First-principles data

crystal, space group, theory, cohesive energy including spin-orbit coupling [eV per atom]
HfS2, P63/mmc, r²SCAN+rVV10, 5.93
K2NaIrF6, "I4/m, no. 87", r2SCAN, 3.99
Sc2HfS5, "Cmcm, no. 63", r2SCAN, 5.56
Na6WN4, "P63mc, no. 186", r2SCAN, 3.46